Calculated properties

InTaS$_{4}$ [P1]; r²SCAN+rVV10; mass density: 5.20 g cm⁻³; energy above the lowest-energy combination of other phases: 47 meV atom⁻¹; cohesive energy (E$_{coh}$): 4.78 eV per atom; total density of states (TDOS) at E$_{F}$: 0.11 per eV per atom
CuP$_{3}$ [P$\bar{4}$m2], NSP calculation; r²SCAN+rVV10; formation energy per atom: 0.0 eV per atom
ZnGa$_{2}$S$_{4}$ [Fd$\bar{3}$m], (210) facet; DFT-PBEsol; surface energy: 0.5 J m⁻²
CuMnOSe [P21/m]; HSE06+D3; volume per atom: 16 A^3/atom